Simulation summary

According to PBEsol ΔSCF on r²SCAN+rVV10 geometries, a surface Co atom (bonded to 9 Co, and to 2 C and Mo of the adsorbate; 0.3 Å above the adsorbate-free surface's top heavy atom) beside intact adsorbed Mo(C6H6)2 on clean Co(0001) surface (coverage 1.19 per nm²) (remark: its lab check passed, but had no case like this; partly dissociated, with a bond stretched by over 18%; about the mean of a spin-split line) has a core-level Co 2p3/2 binding-energy shift (relative to the substrate's own line) of -0.13 eV.